We ran ωB97M-V/C-PCM//B3LYP-D4 on acid hydrolysis of the Si-C bond of SiF3-CH2NH2 by H3O⁺ in water (cluster model of an as-deposited or plasma-treated low-k film) (associative attack at 1 molar etchant, with 3 more water molecules included explicitly) (remark: this method missed its lab check) and found that its Gibbs free energy of the reactant complex relative to the separated reactants at 25 °C is -20.5 kJ mol⁻¹, its Gibbs energy of the first transition state relative to the separated reactants (2 Si-O bonds form, 25 °C) is 2.4 kJ/mol, its ΔG of the adduct intermediate with respect to the separate reactants at 25 °C is -35.3 kJ mol⁻¹, its free energy of the second transition state (Si–C bond breaking and hydrogen transfer) relative to the isolated reactants at 25 °C is 85.9 kJ mol⁻¹ and its Gibbs free energy of the product complex relative to the separated reactants at 25 °C is -138.1 kJ mol⁻¹.
We ran RPBE//rev-vdW-DF2 on the reaction Ni(iPr-amd)2* → Ni(CH3CH(CH3)NC(CH2)NCH(CH3)CH3)(iPr-amd)* + H* on Ni/Si-terminated NiSi(111) precovered with 3.9 CH3 per nm² (1.54 nm² cell, iPr-amd: N,N'-diisopropylacetamidinate) (remark: an adsorbed state may be short-lived; the surface itself rearranges; the layer rearranges into a higher form than its reference, and a lower one may exist; the reactant is unbound in this method, so this means little) and found that its activation energy from the adsorbed reactant is 4.32 eV.
We ran transition-state theory on rev-vdW-DF2 with r2SCAN+rVV10's prefactor on atomic Na on a single HfS2 sheet (1T polytype, isolated adatom) (remark: the same calculation in r2SCAN+rVV10 missed its lab check on barriers; only a scale, as the barrier is under 3 kT) and found that its adatom hop rate per path along the easy diffusion direction at 250 °C is 1.9e+11 s⁻¹ and its adatom hop rate per path along the easy diffusion direction at 400 °C is 3.5e+11 s⁻¹.
When Ag-doped Σ3 (112)[1-10] symmetric tilt grain boundary in bcc W (A = 0.74 nm² per solute) is calculated with RPBE (remark: the same calculation in r2SCAN missed its lab check), the E_seg at the most favorable segregation site, relative to a substitutional site in bulk W (negative if bound) is -0.47 eV.
We ran PBEsol on HSE06 geometries on Pt on Si's site next to Te on Si's site in diamond cubic Si in Fd-3m (charge +1, spin 1/2, about Cs symmetry, nucleus: Pt with 3 Si at 2.32 to 2.33 Å and 1 Te at 2.59 Å, part of the defect and with the most spin) and found that its N↑ − N↓ in the atom's Voronoi cell is 0.158 electrons.
We ran r2SCAN+rVV10 on the ligand transfer F* + AlCl(CH3)2 → CH3* + AlFCl(CH3), which hands CH3 to a top Ga atom (originally bonded to 3 N and 3 F) on GaN(0001):F (3 F per 4 top Ga) (1.40 nm² supercell) (remark: other bonds change too; the polar slab has an unscreened field) and found that its ΔE_ZPE for the barrier measured from the adsorbed state is 0.00 eV, its zero-point correction to the adsorption energy before reaction is 0.09 eV and its ΔZPE of reaction (separated reactants → separated products) is 0.02 eV.
When the (11-20) hexagonal IrAl3 surface in P63/mmc (Na3As-type, 17.1 Å thick, relaxed p(1×1) cell, d(cut) = 2.13 Å, Ir-Al mixed outer layer on both sides) is calculated with DFT (r2SCAN), the vacuum work function is 4.58 eV.
When substitutional Ga on the C site at the (111) intrinsic stacking fault in cubic carbon in Fd-3m (q = 0, impurity together with the carrier it contributes, as at high dopant concentration) is calculated with r2SCAN (VASP) (remark: not checked against measurements), the segregation energy at the site closest to the fault plane (negative = bound) is -0.673 eV.
When the reaction AlCl* → Al* + Cl* on Al/Cu-terminated θ-CuAl2(101) is calculated with RPBE//rev-vdW-DF2, the activation energy from the adsorbed reactant is 0.57 eV and the apparent activation barrier, referenced to the gas-phase reactant is -1.12 eV.
When Cu at an interstitial site next to a substitutional C impurity at the O site in baddeleyite-type hafnium oxide (charge 0, spin 1/2, on the O site with 4 Hf at a mean 2.20 Å, about C1 symmetry, nucleus: O with 1 Cu at 1.98 Å and 3 Hf at 2.11 to 2.20 Å, 3.04 Å from the atom with the most spin) is calculated with PBEsol on HSE06 geometries, the Fermi contact hyperfine coupling a_iso of ¹⁷O is -3.57 MHz, the anisotropic part b of the ¹⁷O hyperfine interaction (A∥ = a_iso + 2b) is -3.94 MHz, the ¹⁷O quadrupolar coupling constant C_Q is -2.15 MHz and the N↑ − N↓ in the atom's Voronoi cell is 0.022 electrons.
We ran ωB97M-V//ωB97X-D3(BJ) on the encounter complex in the gas-phase protolytic reaction of Hf(OH)2F2 with H2O yielding Hf(OH)3F and HF (singlet state) (remark: not checked against measurements) and found that its ΔH_298 with respect to the isolated reactants is -61.6 kJ mol⁻¹.
When a Ge dangling bond (backed by two Si and one Ge) with added OH near the interface of SiO2 on relaxed Si0.5Ge0.5(001) (d_int = 0.5 Å (in Si0.5Ge0.5, from interface #2)) is calculated with HISS (remark: one site in one model; one charge is only metastable; a lower structure may be missing; the passivant doesn't stay bonded at the defect; the defect moves or rebonds away from this site; its rebonding leaves an atom further out short of a bond; its depth differs with its charge; the same calculation in HSE06 missed its lab check), the defect transition level (0/-1) above E_V of Si0.5Ge0.5 is 1.81 eV.
When an O atom (bonded to 2 In and 2 Zn; 1.72 Å from the defect) at an O vacancy (charge +2; the missing O was bonded to 3 In and 1 Zn; nearest metals Zn at 1.3 Å, In at 2.3 Å, In at 2.4 Å, In at 2.9 Å and Zn at 3.2 Å) in In-Zn-O in the amorphous phase (In:Zn at. ratio 5:1) is calculated with DFT (r2SCAN) (remark: not checked against measurements; a learned potential made the glass; includes a lasting rearrangement of the glass; without the cell's charged background, about 0.2 eV higher per unit of positive charge; with the core hole its sign may differ), the O 1s binding energy shift without final-state effects, relative to the O average in the defect-free film is 0.42 eV and the O 1s BE shift (initial state only, same atom, defective minus pristine) is 0.13 eV.
When a C atom (in C2H6Ga; bonded to 3 H and Ga; one of 2 alike) of the adsorbed product of the step GaMe3 → GaMe2* + Me* on clean wz-ZnO(10-10) surface (0.75 nm⁻² coverage) is calculated with HSE06 ΔSCF on r2SCAN+rVV10 geometries (remark: its lab check passed, but had no case like this; the product may have lower forms), the C 1s BE (vs. E_vac of the adsorbate-free surface, one-point calibration to experiment) is 288.92 eV.
We ran harmonic transition-state theory on rev-vdW-DF2 on CH2CCH2(ads) → CH2CCH(ads) + H(ads) on tetragonal MoSi2(110) (Mo/Si termination) (remark: this method missed its lab check on barriers) and found that its log10 k_fwd (s⁻¹) at 200 °C is 8.1, its log10 k_fwd (s⁻¹) at 300 °C is 9.1, its log10 k_fwd (s⁻¹) at 400 °C is 9.7, its log10 of the reverse rate constant in s⁻¹ at 300 °C, per site at unit coverages is 9.1 and its log10 of the reaction probability per incident gas molecule at 300 °C is 0.0.
We ran r2SCAN+rVV10 on I-adsorbed TiN(100) (θ = 8.4 I/nm², initially adsorbate-free surface) (0.71 nm² supercell) and found that its Φ is 5.04 eV and its work function shift with respect to the unmodified surface is 2.23 eV.
We ran r2SCAN+rVV10 on the reaction NH3(g) → NH2* + H* (dissociative adsorption; NH2 goes to the Al atom and H to the N atom) at two top atoms that face each other across a trough (bare Al and bare N) on AlN(10-10) surface without adsorbates (1.23 nm² supercell) and found that its ZPE(TS) − ZPE(adsorbed state) is -0.14 eV, its zero-point vibrational contribution to the energy of the activated complex, relative to the separated reactants is -0.03 eV, its zero-point energy correction to the adsorption energy before reaction is 0.11 eV and its zero-point energy correction to the reaction energy from the separated reactants to the product is 0.04 eV.
We ran HSE06-D3(BJ)//r2SCAN+rVV10 on the reaction Si(CH3COO)3* + CH3COOH(g) → Si(CH3COO)4* + H* (on O) at a top Si atom (originally bonded to 4 O) on amorphous SiO2 presenting 1.4 free OH per nm² (1.45 nm² supercell) (remark: not checked against measurements; a state may be metastable; another Si also takes a fifth neighbour, which the equation doesn't show; one patch of a glass that a learned potential made; the site is in a strained three-membered ring; the surface is metastable, as it has a lower form) and found that its energy change on ligand uptake is -0.63 eV.
We ran binary-encounter-Bethe (BEB) theory on G0W0 levels//ωB97X-D3(BJ) on gaseous CaF2 (name: calcium difluoride) (remark: this method missed its lab check) and found that its peak electron-impact TICS is 5.55 Å².
We ran r2SCAN on HSE06 geometries on Pt on Hf's site in HfZrO4 in Pc (polar orthorhombic phase, Hf and Zr in alternate (001) planes, charge -3, spin 1/2, about C1 symmetry, nucleus: Zr with 7 O at 2.07 to 2.32 Å, 3.9 Å from the atom with the most spin) (remark: hardly checked against measurements for such a metal; this charge is never the stable one; the isotropic part is numerically unsure by about 3 MHz; the isotropic part lacks core polarization; in a test radical the isotropic part was over 25% off the all-electron value) and found that its ⁹¹Zr Fermi contact term A_iso is -6.07 MHz.
We ran r2SCAN on r2SCAN+rVV10 geometries on the reaction Si-O + H2 → Si-H + H-O of one molecule with one Si-O bond in Si4O5N2 in non-crystalline form (one bond selected for low TS and product energies, r = 1.65 Å, CN(attacked Si) = 2 O + 2 N, CN(leaving O) = 2 Si, angle at the leaving atom 91°) (remark: barely checked against measurements; a learned potential made the glass; other bonds change too; probably about 0.2 eV too low, to judge by coupled cluster on molecules) and found that its transition-state energy relative to the gas-phase molecule and pristine glass is 1.45 eV and its barrier to reaction from the molecule's energetically most favourable state beside the bond is 0.81 eV.
When the band of the C-C stretch of CH3 bonded to C (mixed with the N-C stretch of CH3 bonded to N; the 2nd highest in wavenumber of 3 such; 2 modes per cell) at the reacting site after the step Hf(NEtMe)4 → Hf(NEtMe)3* + NEtMe* on bare β-Si3N4(0001) (1.5 nm² cell) is calculated with DFT (PBEsol) (remark: such values missed their lab check in r2SCAN+rVV10; the product may have lower forms), the harmonic band position averaged over modes with intensities as weights is 984 cm⁻¹.
When a Ga vacancy near the interface of SiO2 on the polar faces of GaN (5.9 Å into the GaN from interface 1, the Ga face, (0001), of GaN against SiO2, at a site bonded to 4 N) is calculated with DFT (r2SCAN) (remark: one site in one model; the defect moves or rebonds away from this site; a broken-symmetry spin state; the same calculation in HSE06 missed its lab check), the effective U for charge state +1 is 0.05 eV.
We ran PBEsol on HSE06 geometries on a Si dangling bond (backed by three N) with B in place of the Si (charge -2; 6.6 Å into the amorphous Si3N4 from the interface; nearest its centre are B at 0.0 Å, N at 1.5 Å and N at 1.5 Å) in a stack of SiO2/Si3N4 stack (remark: atoms' shifts narrowly missed their lab check; one small model of the interface; its carriers may lie in a trap of the stack's own) and found that its initial-state N 1s BE shift due to the defect for the atom with the lower of 2 distinct values 3.4 Å from its center is -0.89 eV, its initial-state N 1s BE shift due to the defect for the atom with the higher of 2 distinct values 3.4 Å from its center is -0.72 eV, its change in initial-state Si 2p binding energy caused by the defect at one atom 3.5 Å from its centre is -0.74 eV and its change in initial-state Si 2p binding energy caused by the defect at one atom 3.8 Å from its centre is -0.84 eV.